Within vdW-DF3-opt2, HfZrCu2Sn4 (P4mm) is found to have a DOS near EF (about ±0.4 eV) of 0.426 states/eV per atom.
SrZn2GeSi (I4mm) was studied in rev-vdW-DF2, where its DOS near EF (about ±0.4 eV) equals 0.225 states/eV per atom.
Within DFT (r2SCAN), MoSi7C8 (I-4m2) is found to have a DOS near EF (about ±0.4 eV) of 0.072 states/eV per atom, a spin polarization near EF of 52.74 % and a max. atomic spin moment ms of 1.105 μB.
In4N2PAs (P3m1) was studied in HISS, where its DOS near EF (about ±0.4 eV) equals 0.053 states/eV per atom.